hexagonal Hf-Sn compound Hf5Sn4 (P6_3/mcm) by r²SCAN → ħω_p 3.08 eV, rms Fermi velocity ⟨v_F²⟩^(1/2) 4.31 ×10⁵ m/s, ρλ 23.2 ×10⁻¹⁶ Ω m², lowest Drude plasma frequency 2.54 eV, highest plasma frequency ω_p in any direction 3.95 eV, product of resistivity and electron mean free path along the most favourable axis 15.2 ×10⁻¹⁶ Ω m²